MoTiSeTe3 [P3m1], uniaxial [11-20] strain of -3% by rev-vdW-DF2 → mean transverse strain ε_trans 1.106 %
TaNbVN3 [P3m1], +3% uniaxial strain along [0001] by DFT (LDA) → mean transverse strain ε_trans -0.526 %
CrAgSSe [R3m], uniaxial [0001] strain of +1.5% by DFT-PBEsol → mean transverse strain ε_trans -0.661 %
η-Hf3N2, uniaxial [0001] strain of +1% by DFT-PBE → mean transverse strain ε_trans -0.239 %
TiHfCN [R3m], +2.4% uniaxial strain along [0001] by DFT-PBE → mean transverse strain ε_trans -0.487 %
AuPd [R-3m], uniaxial [1-100] strain of +2.4% by DFT-PBE → mean transverse strain ε_trans -0.889 %
tetragonal TiBaO3 [P4mm], uniaxial [001] strain of +2.4% by DFT-PBE → mean transverse strain ε_trans -0.493 %
PbSi5C3Ge3 [P3m1], uniaxial [1-100] strain of +2.25% by DFT-PBEsol → mean transverse strain ε_trans -0.490 %
Mo2W [P-3m1], uniaxial [0001] strain of +2.4% by DFT-PBEsol → mean transverse strain ε_trans -0.773 %
GaInO3 [R-3], uniaxial [1-100] strain of +0.5% by DFT-PBEsol → mean transverse strain ε_trans -0.179 %
CuAl [R-3m], uniaxial [0001] strain of +0.5% by DFT-PBE → mean transverse strain ε_trans -0.119 %
NbWTe4 [P-6m2], +1% uniaxial strain along [1-100] by rev-vdW-DF2 → mean transverse strain ε_trans -0.259 %